{"formula": "Li₃CrH₅", "sg": "Cm, monoclinic", "xc": "r2SCAN meta-GGA", "theoretical band gap [eV]": 0.00}
{"formula": "V₂NiB₆", "sg": "P6/mmm, hexagonal", "xc": "r2SCAN meta-GGA", "cell volume per atom [Å3/atom]": 7.8}
{"formula": "TlScS2", "sg": "P63/mmc", "xc": "HSE06 hybrid DFT", "bulk modulus calculated with the HSE06 hybrid functional [GPa]": 54, "elastic shear modulus μ at the HSE06 level [GPa]": 30, "HSE06 Young's modulus [GPa]": 77}
{"formula": "CrO₂Cl₂", "sg": "P2₁, monoclinic", "xc": "DFT (PBE)", "net magnetic moment μ [μ_B/atom]": 0.00}
{"formula": "Li₂Mo₂O₇", "sg": "C2, monoclinic", "xc": "r2SCAN meta-GGA", "cell volume per atom [Å3/atom]": 19.7}
{"formula": "CsNbF₃", "sg": "Pm3̄m, cubic", "xc": "r2SCAN meta-GGA", "mass density [g/cc]": 5.34, "E_compound − E_competing phases [meV per atom]": 320, "energy of cohesion [eV/atom]": 4.58}
{"formula": "CsAgBr₃", "sg": "C2/m, monoclinic", "xc": "r2SCAN meta-GGA", "cell volume per atom [Å3/atom]": 33.4}
{"formula": "AgNiCo3O8", "sg": "C2/m", "xc": "r2SCAN+U", "remark": "the magnetic order is undecided", "maximum local magnetic moment [μB]": 1.02, "saturation magnetisation μ_0M_s [T]": 0.00, "FM stabilisation energy against the most favourable competing order [meV per magnetic atom]": -12}
{"formula": "Mn₂CrCl₆", "sg": "Pnnm, orthorhombic", "xc": "r2SCAN+U+rVV10", "net magnetic moment μ [μ_B/atom]": 0.00}
{"formula": "RbEuO₂", "sg": "R3̄m, rhombohedral", "xc": "r2SCAN+rVV10", "heat of formation [eV/atom]": -2.59}
{"formula": "Li3Fe6Ge4", "sg": "P6/mmm", "xc": "r2SCAN meta-GGA", "mass density [g/cc]": 5.65, "energy of cohesion [eV/atom]": 3.68, "electronic DOS g(E_F) [per eV per atom]": 0.285}
{"formula": "K₂ZrSe₃", "sg": "C2/m, monoclinic", "xc": "DFT (PBE)", "mass density [g/cc]": 3.83, "energy of cohesion [eV/atom]": 3.99}
{"formula": "Ti₅SnS₄", "sg": "P6̄m2, hexagonal", "xc": "DFT (PBE)", "heat of formation [eV/atom]": -1.25}
{"formula": "Zr₂RhH₄", "sg": "I4/mcm, tetragonal", "xc": "r2SCAN meta-GGA", "mass density [g/cc]": 7.38, "energy of cohesion [eV/atom]": 4.21, "electronic DOS g(E_F) [per eV per atom]": 0.356}
{"formula": "LuTaC₂", "sg": "R3̄m, rhombohedral", "xc": "DFT (PBE)", "net magnetic moment μ [μ_B/atom]": 0.00}
{"formula": "Cu₂TiI₂Cl₃", "sg": "Cmcm, orthorhombic", "xc": "r2SCAN+rVV10", "maximum local magnetic moment [μB]": 0.52, "saturation magnetisation μ_0M_s [T]": 0.00, "FM stabilisation energy against the most favourable competing order [meV per magnetic atom]": -28}
{"formula": "Li₂GeSe₂S", "sg": "Cmc2₁, orthorhombic", "xc": "HSE06 hybrid DFT", "theoretical direct band gap [eV]": 2.95}
{"formula": "LaYN₂", "sg": "R3̄m, rhombohedral", "xc": "DD-r2SCANH with spin-orbit coupling", "smallest vertical gap relative to the band gap E_g, both from DD-r2SCANH [eV]": 0.00}
{"formula": "CuBeBSe3", "sg": "C2221", "xc": "HSE06 hybrid DFT", "theoretical band gap [eV]": 2.61}
{"formula": "GdTiSi", "sg": "P4/nmm, tetragonal", "xc": "r2SCAN meta-GGA", "heat of formation [eV/atom]": -0.71}
{"formula": "SrLuAlO₄", "sg": "C2/m, monoclinic", "xc": "HSE06 hybrid DFT", "theoretical band gap [eV]": 5.02}
{"formula": "UWO5", "sg": "P2221", "xc": "r2SCAN+U", "heat of formation [eV/atom]": -2.82}
{"formula": "BaLa₂Cu₂O₆", "sg": "I4/mmm, tetragonal", "xc": "r2SCAN meta-GGA", "theoretical direct band gap [eV]": 0.92}
{"formula": "LuNi₃Si₂", "sg": "P6/mmm, hexagonal", "xc": "r2SCAN meta-GGA", "net magnetic moment μ [μ_B/atom]": 0.00}